First-principles data

With rVV10, we obtain for Hf2TeSe5 (space group Pm) a bulk modulus B0 of 33 GPa. With PET-OMat-S (machine-learned potential), we obtain for MgSn₅ (space group Cmmm, orthorhombic) a bulk modulus B0 of 42 GPa. With DFT (PBEsol), we obtain for CdVO₃ (space group Cmcm, orthorhombic) a bulk modulus B0 of 104 GPa. Calculations on Mg₂Hf₄CN (space group P3̄m1, trigonal) with MACE-MPA-0 (machine-learned potential) yield a bulk modulus B0 of 88 GPa. With DFT (PBEsol), we obtain for LaRhF₆ (space group R3̄, rhombohedral) a bulk modulus B0 of 7 GPa. With PET-OMat-S (machine-learned potential), we obtain for Ba₄MnZn₃Ge₄ (space group I4̄2m, tetragonal) a bulk modulus B0 of 33 GPa. Calculations on Pb₃CdTe₄ (space group P4/mmm, tetragonal) with GFN1-xTB (tight binding) yield a bulk modulus B0 of 82 GPa. With DFT (PBEsol), we obtain for Cr₃N₂ (space group R3̄m, rhombohedral) (remark: doubtful) a bulk modulus B0 of 196 GPa. Calculations on IrCo₃GeSi₃ (space group R3, rhombohedral) with PET-OMat-S (machine-learned potential) yield a bulk modulus B0 of 201 GPa. With PET-MAD-S 1.6 (machine-learned potential), we obtain for HfLi2 (space group P6/mmm) a bulk modulus B0 of 51 GPa. Calculations on Cu₂AlBSe₄ (space group I4̄, tetragonal) with PET-MAD-S 1.6 (machine-learned potential) yield a bulk modulus B0 of 75 GPa. With PET-OMat-S (machine-learned potential), we obtain for ScPdCuNi₃ (space group R3m, rhombohedral) a bulk modulus B0 of 154 GPa. Calculations on Fr₂MgZnI₆ (space group P3̄m1, trigonal) with PET-MAD-S 1.6+D3(BJ) (machine-learned potential) yield a bulk modulus B0 of 17 GPa. Calculations on CdPbAs₂ (space group P4̄m2, tetragonal) with r2SCAN meta-GGA yield a bulk modulus B0 of 49 GPa. Calculations on Ti₂Ru₂NiCuAl₂ (space group P4̄m2, tetragonal) with SevenNet-l3i5 (machine-learned potential) yield a bulk modulus B0 of 184 GPa. With rVV10, we obtain for SnWS₄ (space group P2/m, monoclinic) a bulk modulus B0 of 40 GPa.